DFT results

r²SCAN predicts that the (31-2) surface of PtTi4S8 in C2/m (ending in half a plane of Pt over 2 S) has a surface energy σ of 0.39 J m-2.
r²SCAN gives a (102)-oriented surface of tetragonal Zn4O3S in I-42m (top layer Zn, then Zn2O3S) a surface energy σ of 0.80 J m-2.
r2SCAN+U predicts that a (11-1)-oriented surface of monoclinic TaVO4 in P2_1/c (top layer O, then TaVO2) has a surface energy σ of 1.06 J m-2.
r²SCAN gives a (10-10)-oriented surface of hexagonal SrAu5 in P6/mmm (top layer a half layer of Au, then Au) a surface energy σ of 0.92 J m-2.
r²SCAN gives a (112)-oriented surface of tetragonal Ti2OF5 in I4/mmm (top layer a half layer of Ti2F2, then OF3) a surface energy σ of 0.51 J m-2.
r²SCAN gives a (001)-oriented surface of tetragonal Sc2MgPd4Al in P4/mmm (top layer a half layer of ScMg, then 2 Pd) a surface energy σ of 1.70 J m-2.
r2SCAN+U predicts that a (010)-oriented surface of chromium vanadate-III (top layer a half layer of Cr, then 2 O) has a surface energy σ of 1.13 J m-2.
r²SCAN gives a (001)-oriented surface of orthorhombic Y2AlSi2 in Immm (top layer Y, then AlSi2) a surface energy σ of 1.88 J m-2.
r2SCAN+rVV10 gives a (100)-oriented surface of rocksalt indium monotelluride (top layer InTe, then InTe) a surface energy σ of 0.37 J m-2.
r²SCAN gives a (010)-oriented surface of monoclinic Sr2Bi2O2Se3 in C2/m (top layer Se (out of Sr2Bi2O2Se3), then Sr2Bi2O2Se2 (out of Sr2Bi2O2Se3) and Sr2Bi2O2Se3) a surface energy σ of 0.55 J m-2.
r²SCAN gives a (10-1)-oriented surface of monoclinic Sr3MoO6 in P2_1/c (top layer O, then O, O and Sr) a surface energy σ of 0.89 J m-2.
r²SCAN gives a (110)-oriented surface of monoclinic Ni5Pt in C2/m (top layer a half layer of Ni, then Ni, Ni and Pt) a surface energy σ of 2.37 J m-2.